DFT results

| formula | symmetry | case | theory | result |
|---|---|---|---|---|
| (311) PdF2-type CoF₂ surface | - | - | r2SCAN meta-GGA | surface energy σ 0.7 J m-2 |
| Mg6Ga2N | P4/mmm | (111) surface | r2SCAN meta-GGA | E_vac − EF 3.6 eV |
| Sn₅As₆ | R3̄m, rhombohedral | - | r2SCAN meta-GGA | root mean square Fermi velocity 7.73 10⁵ m/s; ħω_p,a 5.25 eV; plasma frequency along the b axis 5.25 eV; Drude plasma frequency for E ∥ c 4.00 eV |
| LiSc₂Al₅ | I4/mmm, tetragonal | spin-orbit: if heavy | r2SCAN meta-GGA | lowest principal value of ρe-ph at 300 K from r2SCAN with any correction for spin-orbit interaction 11.25 micro-ohm cm; maximum-to-minimum directional resistivity ratio from r2SCAN with any spin-orbit coupling correction 1.18; phonon-limited resistivity at 77 K from the Ziman formula (r2SCAN, including any spin-orbit correction) 1.10 micro-ohm cm; temperature coefficient of the phonon-limited resistivity at 300 K (r2SCAN, with any spin-orbit correction) 0.402 % per K; r2SCAN Drude scattering time τ of electrons at 300 K, including any SOC correction 18.7 fs; ωp (r2SCAN + SOC correction, if any) 4.56 eV |